Calculated properties

At the BEEF-vdW (Quantum ESPRESSO, free layers: 2, layers: 4) level, an oxygen adlayer on Re(0001) shows an O adsorption energy at 1/4 ML coverage of -3.51 eV, an adsorption energy E$_{ads}$ of the O added between 1/4 and 1/2 ML of -3.42 eV and a Δφ(θ = 1/4 ML) of 0.13 eV.

At the the mean of r2SCAN and BEEF-vdW level, O-covered Pd(111) under a strain of -2.7% shows an O adsorption energy at 1/4 ML coverage of -1.20 eV, a Δφ(θ = 1/4 ML) of 0.55 eV and an energy of surface–subsurface layer interchange in the presence of chemisorbed O of 0.00 eV/atom.